First-principles data

When the (001) TiNbSb surface (space group #129) (17.6 Å thick film) is calculated with r²SCAN+SOC, the density of states within about 0.2 eV of the Fermi level is 0.753 states/eV per atom.